DFT results

Formula, Case, Functional, Remark, Electric quadrupole coupling constant C_Q of the O-17 nucleus [MHz], Quadrupole asymmetry parameter η
amorphous InGaZnO4 with a low mass density of 5.24 g cm⁻³, "O atom (bonded to 1 In and 2 Ga at 1.82 to 2.26 Å), quenched structure 6, no defects", DFT-r2SCAN, such values missed their lab check; a learned potential made the glass, 5.67, 0.55